Simulation summary

Crystal	Space group	System	Theory	Remark	Result	lab value
Al2As3Ga2Sb	Pmm2	-	PET-MAD-S 1.6 (machine-learned potential)	-	average volume per atom 24 Å³ per atom	-
FeSi-type CoGe	-	copper atom occupying a cobalt lattice site, 12.5% Cu doping	GGA-PBE	-	cell length a 4.666 Å; ⟨dNN⟩ (dopant site, 13-fold coordination) 2.670 Å; atomic volume change ΔΩ/Ω0 1.982 %	-
AsB2In4P5	Cm	-	r²SCAN	doubtful: it includes the strain energy of another functional's geometry	enthalpy of mixing ΔH_mix from the Imm2 end members In2BAs3 and In2BP3 -15.05 meV atom⁻¹	-
CuLaOSe	P4/nmm	sulfur atom occupying a selenium lattice site, substitution level 1/8	PET-OMat-S (machine-learned potential)	-	substitution energy E_sub -0.2 eV	-
α-NaFeO2-type BiKS2	-	(11-20) surface, slab thickness = 8.2 Å	PBE0@PBE	-	electron affinity 1.8 eV	-
RhCo	P63/mmc	(10-10) surface, 6.8 Å film	PET-OMat-S (machine-learned potential)	-	specific surface energy 2.0 J m-2	-
C3TiZr2	Immm	-	RPBE	doubtful: it includes the strain energy of another functional's geometry	enthalpy of formation -0.8 eV per atom	-
BNbSiZr	R3m	(11-20) surface, slab thickness = 3.4 Å	WC	-	IP 3.9 eV	-
InGaS2	P-6m2	-	PBE+D3(BJ)	-	elastic stiffness constant C13 11.24 GPa; elastic stiffness constant C33 38.29 GPa; elastic stiffness constant C44 9.35 GPa	-
Ga2In2SSe3	P3m1	cadmium atom occupying a gallium lattice site (next to 1 Ga and 3 Se), substitution level 1/8	PBE+D3	doubtful	total magnetization of the cell 0.000 Bohr magnetons; highest spin moment of any atom 0.000 Bohr magnetons	-
InSb-I	-	selenium atom occupying an antimony lattice site, substitution level 1/16	LAK	doubtful: it includes the strain energy of another functional's geometry	substitution energy E_sub -0.4 eV	-
LuTlPI	R3m	sheet, 1 layer	rev-vdW-DF2	-	energy of cleavage 0.2 J m-2	-
rutile O2Sn	-	(100) surface, slab thickness = 4.8 Å	HSE	-	theoretical band gap 3.2 eV	bulk O2Sn (rutile, P42/mnm): band gap 3.7 eV (0 K)
GeP	C2/m	two-dimensional crystal, thickness of 3 layers	HSE06@PBE	-	IP 4.9 eV	-
Hg3Mg3S5Se	P31m	-	LDA	doubtful: it includes the strain energy of another functional's geometry	enthalpy of mixing ΔH_mix from the P3m1 end members HgMgS2 and HgMgSe2 -3.107 meV atom⁻¹	-
BaTe	-	thin (110)-oriented layer, ca. 10 Å thick, outermost barium exchanged for calcium	GGA-PBEsol	-	electron affinity 3.1 eV	-
B4Co2Mo	Immm	(001) surface, slab thickness = 18.6 Å	r²SCAN	doubtful: it includes the strain energy of another functional's geometry	specific surface energy 2.5 J m-2	-
Si4TaTi	C2	-	GGA-PBEsol	-	average DOS within approximately ±0.4 eV of the Fermi level 0.419 states/eV per atom	-
InLiO	P4/mmm	(110) surface, slab thickness = 8.6 Å	GGA-PBE	-	vacuum work function 4.1 eV	-
Cu2Ti	-	thin (001)-oriented layer, film thickness ~9 Å, plane indexed on the ordered lattice, Si replacing the outermost Cu atoms	GGA-PBEsol	-	⟨dNN⟩ 2.532 Å; distance between the outermost atomic planes 6.888 Å; shortest interatomic distance between a substituted site and the remainder of the film 2.528 Å	-
FeB-type TiSi	Pnma	(001) surface, 5.0 Å film	GGA-PBE	-	average DOS within approximately ±0.2 eV of the Fermi level 1.220 states/eV per atom	-
GePt2Si	Pmn21	(100) surface, slab thickness = 3.6 Å	LDA	-	⟨dNN⟩ 2.421 Å; distance between the top and bottom atomic planes of the slab 2.963 Å; minimum distance between any two atoms 2.385 Å	-
BiInAsSb	R3m	-	r²SCAN	-	average DOS within approximately ±0.4 eV of the Fermi level 0.569 states/eV per atom	-
MnO6SnTi2	R3	neutral manganese-on-tin antisite, calculated in a cell of 40 atoms	GGA-PBEsol	-	mean outward NN displacement Δr around the defect -0.155 Å; greatest distance moved by any host atom 0.294 Å	-